calcite-type InBO$_3$ (R$\bar{3}$c, rhombohedral), temperature: 300 by Boltzmann equation in the hybrid HSE06 -> mean lattice thermal conductivity at 300 K by the Boltzmann equation in HSE06 15.99 W/(m K), lattice thermal conductivity in its worst direction at 300 K by the Boltzmann equation in HSE06 15.95 W/(m K), ratio of the best direction's lattice thermal conductivity to the worst's at 300 K by the Boltzmann equation in HSE06 1.01, mean width of the phonons, as a share of their frequency, at 300 K by the Boltzmann equation in HSE06 1.11 %, share of the lattice thermal conductivity that is tunnelling between modes at 300 K by the Boltzmann equation in HSE06 1.75 %